r²SCAN run on CuAg4 [Immm, orthorhombic] finished: volume = 16.2 Å3/atom
PBEsol run on NaMgCuF6 (11-20) [P312, trigonal], 5.1 Å slab finished: net magnetic moment μ = 0.00 μB/atom